formula	space group	case	theory	remark	result
Ti₃NbC₂N₂	Cmmm	neutral nitrogen antisite on the carbon site (N_C), 32 atoms per supercell, pure elements as reference	PET-OMAD-S (machine-learned potential)	-	E_f -1.70 eV
cadmium mercury zinc telluride (Cd₂Hg₃Zn₂Te₇)	Cm	neutral vacancy on the zinc sublattice (V_Zn) (site 1 of 2), 42 atoms per supercell, pure elements as reference	r²SCAN+D3(BJ)+SOC	doubtful: it includes the strain energy of another functional's geometry	E_f 2.16 eV
Rb2ZnAsH	P21/m	(100) surface, 13.4 Å film	PET-OMat-S (machine-learned potential)	-	γ_surf 0.09 J m-2
SrMgIrO6	P312	(11-20) surface, 10.4 Å film	rMS-RPBEl	-	electron affinity 4.82 eV
strontium rhodium arsenide (SrRh₆As₄)	P-6m2	tin substitutional on arsenic (Sn_As) (9-fold site), on 1 of 12 sublattice sites	mBEEF	-	electronic density of states near the Fermi level (within about 0.4 eV) 0.466 states/eV per atom
SrGeV₂O₈	C2/m	(110)-oriented surface, 9.2 Å thick film	HSE06	-	mean distance to the closest neighbouring atom 1.766 Å; film thickness (nucleus to nucleus) 11.25 Å; minimum atomic pair distance r_min 1.571 Å
Ta-Os-Ru compound Ta₆OsRu	C2/m	-	HSE06	-	ΔE_f -0.36 eV per atom
lacunar spinel V₄GeSe₈	F-43m	(001)-oriented surface, 10.0 Å thick film	HISS	doubtful: this k-mesh is coarse for a metal	WF 5.83 eV
RbAgH₂Br₄	I222	(010)-oriented surface, 12.1 Å thick film	HISS	doubtful: it includes the strain energy of another functional's geometry	γ_surf 0.02 J m-2
FeGaAl	I4mm	(110) surface, 10.7 Å film	HSE06	-	maximum spin magnetic moment on a single atom 2.698 Bohr magnetons
Na₃Cu₃P₂Se₄S₄	P1	-	LAK	doubtful: it includes the strain energy of another functional's geometry	alloy formation enthalpy from the P1 parent compounds Na₃Cu₃P₂S₈ and Na₃Cu₃P₂Se₈ 2.304 meV/atom
Ca-Y-Sn compound CaYSn₂	P4/mmm	lanthanum substitutional on yttrium (La_Y), 25% La doping	r²SCAN	-	a-axis lattice constant 3.509 Å; c lattice constant 8.983 Å; average distance from the dopant site to its 12 nearest neighbors 3.481 Å; change in cell volume per atom 1.418 %
magnesium yttrium germanide (MgYGe)	I4/mmm	(001)-oriented surface, 15.1 Å thick film	PBEsol	-	γ_surf 0.98 J m-2
RhCo3	Pm-3m	-	PET-OMat-S (machine-learned potential)	-	ΔE_f 0.05 eV per atom
Co-Ni compound CoNi₅	P-6m2	(11-20)-oriented surface, 4.9 Å thick film	r²SCAN	-	WF 4.32 eV
CuInSiO₄	Imma	bismuth substitutional on silicon (Bi_Si), on 1 of 6 sublattice sites	r²SCAN	-	substitution energy 4.43 eV
cadmium tin selenide (CdSn₃Se₄)	P4/mmm	germanium substitutional on tin (Ge_Sn) (site 2 of 2), on 1 of 12 sublattice sites	r²SCAN	doubtful: the cells may differ in a second way, such as a distortion that only some of them made, so their differences needn't come from the stated change	substitution energy 0.36 eV
Ti-Ag compound Ti₃Ag	P4/nmm	-	HSE03	-	calculated energy gap 0.00 eV
Hf-In compound Hf₃In₄	P4/mbm	scandium substitutional on hafnium (Sc_Hf) (10-fold site), on 1 of 12 sublattice sites	r²SCAN	-	electronic density of states near the Fermi level (within about 0.4 eV) 0.605 states/eV per atom
Hf3Zr3P2As2	Cm	-	MS0	doubtful: it includes the strain energy of another functional's geometry	alloy formation enthalpy from the Cmcm parent compounds Hf₃PAs and Zr₃PAs 0.890 meV/atom
HfSn₄S₆Se₄	P3m1	neutral vacancy on the sulfur sublattice (V_S) (site 4 of 6), 45 atoms per supercell, pure elements as reference	r²SCAN+D3(BJ)	-	E_f 1.80 eV
yttrium scandium gallium nitride (Y₆ScGaN₈)	R-3m	neutral vacancy on the yttrium sublattice (V_Y) (site 3 of 3), 48 atoms per supercell, pure elements as reference	r²SCAN+D3(BJ)-ATM	-	E_f 9.64 eV
Ga₃Al₂N₂P₃	Cm	neutral vacancy on the gallium sublattice (V_Ga) (site 2 of 3), 30 atoms per supercell, pure elements as reference	r²SCAN	-	E_f 4.63 eV
Ta3Mo	Fm-3m	(110) surface, 4.6 Å film	PBEsol	-	electronic density of states near the Fermi level (within about 0.2 eV) 1.385 states/eV per atom
LaNiSb	P63/mmc	(11-20) surface, 6.5 Å film	HSE06	doubtful: the run may have ended in a false, metastable or unconverged electronic or spin state	calculated minimum direct band gap 0.532 eV
Cs₃RbBr₄F₄	Amm2	-	HSE06	-	ΔE_f -1.87 eV per atom
CePt2	Fd-3m	La substituting for Ce, 25% La	r²SCAN	-	electronic density of states near the Fermi level (within about 0.4 eV) 0.788 states/eV per atom; spin polarization near the Fermi level 38.65 %
Sc6RuBi2	P-62m	neutral Bi vacancy, 27-atom cell, from the pure elements	r²SCAN+SOC	doubtful: it includes the strain energy of another functional's geometry	E_f 3.33 eV
zirconium tin selenide (ZrSnSe₄)	Pmn2₁	2D sheet, 1-layer-thick film	r²SCAN	-	electronic density of states near the Fermi level (within about 0.2 eV) 0.147 states/eV per atom
Ca-Pd-Cu-Zn compound CaPdCuZn	R3m	(11-20)-oriented surface, 8.5 Å thick film	PBEsol	-	γ_surf 1.15 J m-2
potassium lead phosphide (KPbP)	P6₃mc	(11-20)-oriented surface, 6.2 Å thick film	HISS	-	calculated minimum direct band gap 1.067 eV
yttrium nickel arsenide (YNi₄As₂)	P4₂/mnm	(001)-oriented surface, 7.5 Å thick film	MACE-MPA-0 (machine-learned potential)	-	γ_surf 1.45 J m-2